Calculated properties

Q: What does optB88-vdW//rev-vdW-DF2 give for the Pt(CH3)* → Pt(CH2)* + H* step on the Si-terminated PtSi(011) slab (axes b < a < c) (remark: the same calculation in rev-vdW-DF2 missed its lab check; the barrier may be too low, as DFT didn't follow the whole path)?
A: The energy barrier for the surface reaction from the adsorbed initial state is 0.87 eV.

Q: What does optB88-vdW//rev-vdW-DF2 give for the reaction SiCl3* → SiCl2* + Cl* on Si-terminated NiSi2(111) (remark: the same calculation in rev-vdW-DF2 missed its lab check)?
A: The energy barrier for the surface reaction from the adsorbed initial state is 0.93 eV.

Task: estimate the r2SCAN+rVV10//rev-vdW-DF2 result for RhCl(PF3)2* → RhCl(PF3)* + PF3* on CH3-precovered Rh(111) (6.4 CH3/nm²) (surface cell area 1.57 nm²) (remark: the same calculation in rev-vdW-DF2 missed its lab check on clean surfaces' barriers; the barrier may be too high, as the path starts above the reactants' lowest state; the slab's lower magnetic state isn't used).
Answer: energy barrier for the surface reaction from the adsorbed initial state 0.77 eV, transition-state energy relative to the gas-phase reactant -2.32 eV and difference in gas-referenced transition-state energy between the covered and clean surfaces (covered − clean) 1.36 eV

Task: estimate the RPBE//rev-vdW-DF2 result for the reaction Co(Me-amd)* → Co(CH3NC(CH3)NCH2)* + H* on Co/Si-terminated CoSi(100) (Me-amd: N,N'-dimethylacetamidinate) (remark: the barrier may be too low, as DFT didn't follow the whole path; the top lies below the separated reactants or products).
Answer: energy barrier for the surface reaction from the adsorbed initial state 0.34 eV

Task: estimate the r2SCAN+rVV10//rev-vdW-DF2 result for the reaction Ta(N(CH3)2)N* → TaN* + N(CH3)2* on N-terminated ε-TaN(10-11) (remark: the same calculation in rev-vdW-DF2 missed its lab check; may include the slab's own magnetism).
Answer: energy barrier for the surface reaction from the adsorbed initial state 0.65 eV

Q: What does RPBE//rev-vdW-DF2 give for the surface reaction MoCl(ads) → Mo(ads) + Cl(ads) on Mo(110)?
A: The energy barrier for the surface reaction from the adsorbed initial state is 0.14 eV.

Task: estimate the rev-vdW-DF2 result for CH3CCH_ad → CH3CC_ad + H_ad on δ-Ni2Si (100) (Ni-terminated, axes b < a < c) (remark: this method missed its lab check).
Answer: energy barrier for the surface reaction from the adsorbed initial state 0.98 eV and transition-state energy relative to the gas-phase reactant -1.00 eV

Q: What does RPBE//rev-vdW-DF2 give for decomposition of adsorbed COOH to adsorbed CO and adsorbed OH on Al/Rh-terminated RhAl(110) (remark: the saddle is mainly another motion than the bond's breaking)?
A: The energy barrier for the surface reaction from the adsorbed initial state is 0.45 eV.

Q: What does rev-vdW-DF2 give for the surface reaction CH3CO_ads → CH3_ads + CO_ads on Ru(0001) with an O precoverage of 13.8 × 10¹⁴ atoms/cm² (surface cell area 1.02 nm²) (remark: this method missed its lab check on clean surfaces' barriers; the layer rearranges into a higher form than its reference, and a lower one may exist)?
A: The energy barrier for the surface reaction from the adsorbed initial state is 1.23 eV, the Ea of the reverse step, with the products adsorbed apart as the reference is 0.77 eV and the difference in gas-referenced transition-state energy between the covered and clean surfaces (covered − clean) is 1.80 eV.

Q: What does rev-vdW-DF2 give for the reaction Ru(Cp)* → Ru* + (Cp)* on Ru/Si-terminated CsCl-type RuSi(110) (remark: this method missed its lab check)?
A: The energy barrier for the surface reaction from the adsorbed initial state is 1.92 eV.

Q: What does RPBE//rev-vdW-DF2 give for the F-transfer step from adsorbed CF4 to the Ir(211) surface, CF4* → CF3* + F* (remark: the barrier may be too low, as DFT didn't follow the whole path)?
A: The energy barrier for the surface reaction from the adsorbed initial state is 1.64 eV and the transition-state energy relative to the gas-phase reactant is 1.73 eV.

Q: What does optB88-vdW//rev-vdW-DF2 give for the reaction Al(N(CH3)2)(CH3)* → Al(N(CH3)2)* + CH3* on Al-terminated Al3Ta(110) (remark: the same calculation in rev-vdW-DF2 missed its lab check)?
A: The energy barrier for the surface reaction from the adsorbed initial state is 1.09 eV.